With r2SCAN meta-GGA, we obtain for CsGdSe2O8 (space group P-3) a hole mass (in the ab plane) of 9.0 m_e and a hole mass (along c) of 10 m_e.
Calculations on CrBaSe2F (space group P2_1/m) with r2SCAN meta-GGA yield a hole mass (along c) of 0.44 m_e, a hole mass (along b) of 0.69 m_e and a hole mass (normal to the bc plane) of 9.7 m_e.
Calculations on VBeLa3S7 (space group P6_3) with r2SCAN meta-GGA yield a hole mass (in the ab plane) of 8.0 m_e and a hole mass (along c) of 0.66 m_e.
Calculations on manganese tetrafluoride (space group P4_2/mnm) with r2SCAN+U+rVV10 yield a hole mass (in the ab plane) of 30 m_e.
With r2SCAN+rVV10, we obtain for BaBe2SnCl8 (space group R-3) a hole mass (in the ab plane) of 2.6 m_e and a hole mass (along c) of 8.4 m_e.
With r2SCAN+rVV10, we obtain for C11H9AgCl4N2O2 (space group P2_1) a hole mass (along b) of 3.4 m_e.
With r2SCAN meta-GGA, we obtain for YTmK2O4 (space group P2/m) a hole mass (along b) of 1.6 m_e, a hole mass (along a) of 1.6 m_e and a hole mass (normal to the ab plane) of 6.9 m_e.
With r2SCAN+rVV10, we obtain for nickel perchlorate (space group R-3) a hole mass (in the ab plane) of 26 m_e.
Calculations on VZn2O4 (space group Imma) with r2SCAN+U yield a hole mass (along a) of 2.3 m_e, a hole mass (along b) of 14 m_e and a hole mass (along c) of 25 m_e.
Calculations on ScCoTlCl6 (space group C2) with r2SCAN+U+rVV10 yield a hole mass (at 18° from c) of 0.91 m_e, a hole mass (along b) of 2.2 m_e and a hole mass (at 18° from the normal to the bc plane) of 3.4 m_e.
Calculations on C7H10ClN (space group Pca2_1) with r2SCAN+rVV10 yield a hole mass (along b) of 2.2 m_e and a hole mass (along c) of 4.2 m_e.
With r2SCAN meta-GGA, we obtain for lithium niobite (LiNbO2) a hole mass (in the ab plane) of 0.54 m_e and a hole mass (along c) of 2.0 m_e.
Calculations on SiO2 (space group P-1) with r2SCAN meta-GGA yield a hole mass (at 11° from a) of 3.8 m_e and a hole mass (at 16° from c) of 25 m_e.
Calculations on Ca3P2S8 (space group P-3m1) with r2SCAN meta-GGA yield a hole mass (in the ab plane) of 0.50 m_e and a hole mass (along c) of 39 m_e.
Calculations on ULiRbBr6 (space group P-31c) with r2SCAN+U yield a hole mass (in the ab plane) of 12 m_e.
With r2SCAN meta-GGA, we obtain for Sr4N2IF (space group R-3m) a hole mass (in the ab plane) of 9.9 m_e.